Task: estimate the DFT-r2SCAN result for an Ac₂O₃(10-1) slab in C2/m.
Answer: ionization potential 4.72 eV